{"compound": "orthorhombic Co5NiAl6", "space_group": "No. 71", "method": "v2-sregTM", "remark": "doubtful: the average over energy may be far from the value at the Fermi level itself, and can even change the other way", "D(E) averaged from about 0.4 eV below to about 0.4 eV above EF [states/eV per atom]": 0.414}
{"compound": "Zr2IrCo", "space_group": "R-3m", "system": "neutral Ir vacancy, 32-atom cell", "method": "vdW-DF-cx", "D(E) averaged from about 0.4 eV below to about 0.4 eV above EF [states/eV per atom]": 0.818, "net spin magnetic moment per cell [μ_B]": 0.000, "maximum atom-resolved spin moment [μ_B]": 1.221}